Crystal & System & Functional & Remark & Shortest Mo–Mo bond [Å] & max. Mo-Mo bond distance [Å] & Distance from surface Mo to the bonded C atom of the adsorbate [Å] \\
\hline
bare (110)-oriented molybdenum surface & surface Mo atom (bonded to 10 Mo, and to C of the adsorbate; level with the adsorbate-free surface's top heavy atom; one of 2 alike) beside the adsorbed product of the step Co(C5H5)(CO)* → Co(C5H5)* + CO* (earlier: CoCp(CO)2 dissociates at its bond to CO), coverage 0.89 × 10¹⁴ cm⁻² & r2SCAN+rVV10 & the product may have lower forms & 2.67 & 3.12 & 1.95 \\